Computed values

compound & symmetry & system & functional & result \\
\hline
WTa$_{2}$N$_{3}$ & #155 & - & r2SCAN meta-GGA & density of states within about 0.2 eV of the Fermi energy 0.357 states/eV per atom; Hill shear modulus 217.4 GPa; aggregate Young's modulus Y (VRH) 546.0 GPa; C$_{11}$ 662.3 GPa; C$_{12}$ 209.2 GPa; C$_{13}$ 206.5 GPa \\
MgCaS$_{2}$ & #166 & - & DFT (PBE) & V/N 20.5 Å³ per atom \\
SnGaZn$_{3}$Pt$_{3}$ & #38 & - & r2SCAN+rVV10 & density of states within about 0.2 eV of the Fermi energy 0.286 states/eV per atom \\
tin carbide & #186 & under 8 GPa pressure & r2SCAN meta-GGA & V/N 15.3 Å³ per atom \\